isolated neutral Ne–Cr atom pair, lowest state identified, atoms colliding head-on, vs. initial relative kinetic energy
functional: scalar-relativistic MP2
remark: not checked against measurements
closest-approach distance at 1000 eV: 0.4019 Å
closest-approach distance at 3000 eV: 0.2507 Å

isolated neutral Ni–Mo atom pair, lowest state identified, atoms colliding head-on, vs. initial relative kinetic energy
functional: scalar-relativistic MP2
remark: not checked against measurements
closest-approach distance at 1000 eV: 0.602 Å
closest-approach distance at 3000 eV: 0.4243 Å

isolated neutral Ni–Ag atom pair, lowest state identified, atoms colliding head-on, vs. initial relative kinetic energy
functional: scalar-relativistic ωB97M-V
remark: not checked against measurements
closest-approach distance at 1 eV: 1.868 Å
closest-approach distance at 3 eV: 1.758 Å
closest-approach distance at 10 eV: 1.561 Å
closest-approach distance at 30 eV: 1.336 Å
closest-approach distance at 100 eV: 1.070 Å
closest-approach distance at 300 eV: 0.831 Å

isolated neutral Rh–Ta atom pair, lowest state identified, atoms colliding head-on, vs. initial relative kinetic energy
functional: scalar-relativistic LDA
remark: not checked against measurements
closest-approach distance at 300 eV: 0.937 Å
closest-approach distance at 1000 eV: 0.715 Å
closest-approach distance at 3000 eV: 0.528 Å

isolated neutral Na–Ti atom pair, lowest state identified, atoms colliding head-on, vs. initial relative kinetic energy
functional: scalar-relativistic ωB97M-V
remark: not checked against measurements
closest-approach distance at 1 eV: 2.075 Å
closest-approach distance at 3 eV: 1.770 Å
closest-approach distance at 10 eV: 1.438 Å
closest-approach distance at 30 eV: 1.169 Å
closest-approach distance at 100 eV: 0.861 Å
closest-approach distance at 300 eV: 0.608 Å

isolated neutral Ni–Bi atom pair, lowest state identified, atoms colliding head-on, vs. initial relative kinetic energy
functional: scalar-relativistic MP2
remark: not checked against measurements; lacks spin-orbit coupling, which matters here; far from CCSD(T), as second order isn't enough
closest-approach distance at 1 eV: 1.766 Å
closest-approach distance at 3 eV: 1.699 Å
closest-approach distance at 10 eV: 1.587 Å

an isolated pair of neutral Rb and Nb atoms, lowest electronic state found, head-on collision, by centre-of-mass energy
functional: scalar-relativistic LDA
remark: not checked against measurements
closest-approach distance at 1000 eV: 0.641 Å
closest-approach distance at 3000 eV: 0.4606 Å

isolated neutral Fe–Pb atom pair, lowest state identified, atoms colliding head-on, vs. initial relative kinetic energy
functional: scalar-relativistic MP2
remark: not checked against measurements
closest-approach distance at 300 eV: 0.897 Å

isolated neutral Zr–Bi atom pair, lowest state identified, atoms colliding head-on, vs. initial relative kinetic energy
functional: scalar-relativistic r²SCAN
remark: not checked against measurements; r2SCAN's free Zr atom has a configuration that isn't the lowest in CCSD(T); lacks spin-orbit coupling, which matters here
closest-approach distance at 1 eV: 2.132 Å
closest-approach distance at 3 eV: 2.037 Å
closest-approach distance at 10 eV: 1.840 Å
closest-approach distance at 30 eV: 1.588 Å
closest-approach distance at 100 eV: 1.275 Å

isolated neutral H–Ni atom pair, lowest state identified, atoms colliding head-on, vs. initial relative kinetic energy
functional: scalar-relativistic PBE0
remark: not checked against measurements
closest-approach distance at 1000 eV: 0.1566 Å
closest-approach distance at 3000 eV: 0.0781 Å

an isolated pair of neutral Sb and Tl atoms, lowest electronic state found, head-on collision, by centre-of-mass energy
functional: scalar-relativistic r²SCAN
remark: not checked against measurements
closest-approach distance at 300 eV: 1.038 Å
closest-approach distance at 1000 eV: 0.777 Å
closest-approach distance at 3000 eV: 0.571 Å

isolated neutral Sr–Ba atom pair, lowest state identified, atoms colliding head-on, vs. initial relative kinetic energy
functional: scalar-relativistic CCSD(T)
remark: not checked against measurements
closest-approach distance at 3000 eV: 0.4999 Å

isolated neutral O–Cd atom pair, lowest state identified, atoms colliding head-on, vs. initial relative kinetic energy
functional: scalar-relativistic ωB97M-V
remark: not checked against measurements
closest-approach distance at 1000 eV: 0.4595 Å
closest-approach distance at 3000 eV: 0.2973 Å

isolated neutral Be–Ir atom pair, lowest state identified, atoms colliding head-on, vs. initial relative kinetic energy
functional: scalar-relativistic ωB97M-V
remark: not checked against measurements
closest-approach distance at 300 eV: 0.584 Å
closest-approach distance at 1000 eV: 0.3913 Å
closest-approach distance at 3000 eV: 0.2506 Å

isolated neutral Cr–Bi atom pair, lowest state identified, atoms colliding head-on, vs. initial relative kinetic energy
functional: scalar-relativistic LDA
remark: not checked against measurements
closest-approach distance at 300 eV: 0.900 Å
closest-approach distance at 1000 eV: 0.658 Å
closest-approach distance at 3000 eV: 0.4747 Å

isolated neutral Li–Cd atom pair, lowest state identified, atoms colliding head-on, vs. initial relative kinetic energy
functional: scalar-relativistic r²SCAN
remark: not checked against measurements
closest-approach distance at 1000 eV: 0.328 Å
closest-approach distance at 3000 eV: 0.1952 Å

an isolated pair of neutral C and Ni atoms, lowest electronic state found, head-on collision, by centre-of-mass energy
functional: scalar-relativistic MP2
remark: not checked against measurements
closest-approach distance at 30 eV: 0.881 Å
closest-approach distance at 100 eV: 0.689 Å
closest-approach distance at 300 eV: 0.524 Å
closest-approach distance at 1000 eV: 0.342 Å
closest-approach distance at 3000 eV: 0.2119 Å

an isolated pair of neutral Nb atoms, lowest electronic state found, head-on collision, by centre-of-mass energy
functional: scalar-relativistic PBE0
remark: not checked against measurements
closest-approach distance at 1 eV: 1.653 Å
closest-approach distance at 3 eV: 1.602 Å
closest-approach distance at 10 eV: 1.490 Å
closest-approach distance at 30 eV: 1.334 Å
closest-approach distance at 100 eV: 1.116 Å
closest-approach distance at 300 eV: 0.902 Å

isolated neutral Ne–Si atom pair, lowest state identified, atoms colliding head-on, vs. initial relative kinetic energy
functional: scalar-relativistic CCSD(T)
remark: not checked against measurements
closest-approach distance at 1 eV: 1.890 Å
closest-approach distance at 3 eV: 1.554 Å
closest-approach distance at 10 eV: 1.239 Å
closest-approach distance at 30 eV: 1.002 Å
closest-approach distance at 100 eV: 0.773 Å
closest-approach distance at 300 eV: 0.558 Å

isolated neutral Pd–W atom pair, lowest state identified, atoms colliding head-on, vs. initial relative kinetic energy
functional: scalar-relativistic CCSD(T)
remark: not checked against measurements
closest-approach distance at 300 eV: 0.952 Å
closest-approach distance at 1000 eV: 0.725 Å
closest-approach distance at 3000 eV: 0.534 Å

isolated neutral Na–Ge atom pair, lowest state identified, atoms colliding head-on, vs. initial relative kinetic energy
functional: scalar-relativistic r²SCAN
remark: not checked against measurements
closest-approach distance at 1000 eV: 0.4434 Å
closest-approach distance at 3000 eV: 0.2922 Å

isolated neutral F–S atom pair, lowest state identified, atoms colliding head-on, vs. initial relative kinetic energy
functional: scalar-relativistic LDA
remark: not checked against measurements
closest-approach distance at 1 eV: 1.190 Å
closest-approach distance at 3 eV: 1.151 Å
closest-approach distance at 10 eV: 1.059 Å
closest-approach distance at 30 eV: 0.925 Å
closest-approach distance at 100 eV: 0.742 Å
closest-approach distance at 300 eV: 0.551 Å

an isolated pair of neutral Ne and Ge atoms, lowest electronic state found, head-on collision, by centre-of-mass energy
functional: scalar-relativistic PBE0
remark: not checked against measurements
closest-approach distance at 1000 eV: 0.4294 Å
closest-approach distance at 3000 eV: 0.2818 Å

isolated neutral Mg–Si atom pair, lowest state identified, atoms colliding head-on, vs. initial relative kinetic energy
functional: scalar-relativistic CCSD(T)
remark: not checked against measurements
closest-approach distance at 1 eV: 1.942 Å
closest-approach distance at 3 eV: 1.775 Å
closest-approach distance at 10 eV: 1.484 Å
closest-approach distance at 30 eV: 1.125 Å
closest-approach distance at 100 eV: 0.809 Å
closest-approach distance at 300 eV: 0.593 Å

isolated neutral Ge–Mo atom pair, lowest state identified, atoms colliding head-on, vs. initial relative kinetic energy
functional: scalar-relativistic Hartree-Fock
remark: not checked against measurements
closest-approach distance at 1 eV: 2.130 Å
closest-approach distance at 3 eV: 1.933 Å
closest-approach distance at 10 eV: 1.660 Å
closest-approach distance at 30 eV: 1.398 Å
closest-approach distance at 100 eV: 1.109 Å
closest-approach distance at 300 eV: 0.850 Å

isolated neutral K–Tc atom pair, lowest state identified, atoms colliding head-on, vs. initial relative kinetic energy
functional: scalar-relativistic r²SCAN
remark: not checked against measurements; r2SCAN's free Tc atom has a configuration that isn't the lowest in CCSD(T)
closest-approach distance at 1 eV: 2.152 Å
closest-approach distance at 3 eV: 1.879 Å
closest-approach distance at 10 eV: 1.584 Å
closest-approach distance at 30 eV: 1.327 Å
closest-approach distance at 100 eV: 1.038 Å
closest-approach distance at 300 eV: 0.805 Å

isolated neutral Si–Sb atom pair, lowest state identified, atoms colliding head-on, vs. initial relative kinetic energy
functional: scalar-relativistic Hartree-Fock
remark: not checked against measurements
closest-approach distance at 1 eV: 1.984 Å
closest-approach distance at 3 eV: 1.843 Å
closest-approach distance at 10 eV: 1.619 Å
closest-approach distance at 30 eV: 1.357 Å
closest-approach distance at 100 eV: 1.044 Å
closest-approach distance at 300 eV: 0.799 Å

isolated neutral Xe–W atom pair, lowest state identified, atoms colliding head-on, vs. initial relative kinetic energy
functional: scalar-relativistic ωB97M-V
remark: not checked against measurements; lacks spin-orbit coupling, which matters here
closest-approach distance at 1 eV: 2.482 Å
closest-approach distance at 3 eV: 2.187 Å
closest-approach distance at 10 eV: 1.884 Å
closest-approach distance at 30 eV: 1.603 Å
closest-approach distance at 100 eV: 1.292 Å

isolated neutral Na–Mn atom pair, lowest state identified, atoms colliding head-on, vs. initial relative kinetic energy
functional: scalar-relativistic LDA
remark: not checked against measurements
closest-approach distance at 1 eV: 1.956 Å
closest-approach distance at 3 eV: 1.700 Å
closest-approach distance at 10 eV: 1.390 Å
closest-approach distance at 30 eV: 1.127 Å
closest-approach distance at 100 eV: 0.852 Å
closest-approach distance at 300 eV: 0.609 Å

isolated neutral Ne–P atom pair, lowest state identified, atoms colliding head-on, vs. initial relative kinetic energy
functional: scalar-relativistic ωB97M-V
remark: not checked against measurements
closest-approach distance at 1000 eV: 0.3496 Å
closest-approach distance at 3000 eV: 0.2146 Å

isolated neutral B–La atom pair, lowest state identified, atoms colliding head-on, vs. initial relative kinetic energy
functional: scalar-relativistic PBE0
remark: not checked against measurements
closest-approach distance at 1000 eV: 0.414 Å
closest-approach distance at 3000 eV: 0.261 Å

an isolated pair of neutral B and Rb atoms, lowest electronic state found, head-on collision, by centre-of-mass energy
functional: scalar-relativistic ωB97M-V
remark: not checked against measurements
closest-approach distance at 1000 eV: 0.3689 Å
closest-approach distance at 3000 eV: 0.221 Å